Calculated properties

Ga2B4As3Sb3 (P3m1), Be substituting for B (Be_B) (site 3 of 4), site fraction 1/12 | HSE06 | calculated max. energy gap near EF 0.586 eV | calculated energy separation between the highest filled and lowest empty states 0.000 eV
orthorhombic BeSiN2 (Pna21), Pd substituting for Be (Pd_Be), site fraction 1/8 | PBEsol0 | calculated max. energy gap near EF 2.950 eV | calculated energy separation between the highest filled and lowest empty states 2.351 eV | net spin magnetization integrated over the cell 2 Bohr magnetons | highest spin magnetic moment among all atomic sites 1.025 Bohr magnetons
Nb2GeO6 (Cc) | rev-vdW-DF2 | calculated max. energy gap near EF 1.976 eV | calculated energy separation between the highest filled and lowest empty states 1.976 eV
In2Al2PSb3 (P1), Ge substituting for Sb (site 2 of 3), 1 in 12 | HSE06 | calculated max. energy gap near EF 0.672 eV | calculated energy separation between the highest filled and lowest empty states 0.000 eV
Ba2TaN3 (C2/c), As substituting for N (As_N) (site 1 of 4), site fraction 1/12 | HSE06 | calculated max. energy gap near EF 2.353 eV | calculated energy separation between the highest filled and lowest empty states 2.353 eV
CuIrGeS4 (Imma), neutral Cu vacancy (V_Cu), 28-atom supercell | HSE06 | calculated max. energy gap near EF 1.358 eV | calculated energy separation between the highest filled and lowest empty states 0.000 eV
CaBi2O4 (C2/m), Zr substituting for Bi, 1 in 8 | r2SCAN+rVV10 | calculated max. energy gap near EF 1.768 eV | calculated energy separation between the highest filled and lowest empty states 0.000 eV
Sn4Ge4SSe7 (Pm), Te substituting for Se (site 5 of 5), 1 in 14 | DD-RSH-CAM | calculated max. energy gap near EF 0.968 eV | calculated energy separation between the highest filled and lowest empty states 0.968 eV
PtS2, neutral S vacancy in a sheet, 36-atom cell | HSE12 | calculated max. energy gap near EF 1.654 eV | calculated energy separation between the highest filled and lowest empty states 1.654 eV
CsCaCO3F (P-62m) | BLYP | calculated max. energy gap near EF 4.705 eV | calculated energy separation between the highest filled and lowest empty states 4.705 eV
Ba3As2P (P-62m) | mTASK | calculated max. energy gap near EF 1.543 eV | calculated energy separation between the highest filled and lowest empty states 1.543 eV
Bi3SbS2Te4 (P1), neutral Te vacancy (next to 1 Bi and 2 Sb), 30-atom cell | HISS | calculated max. energy gap near EF 0.892 eV | calculated energy separation between the highest filled and lowest empty states 0.892 eV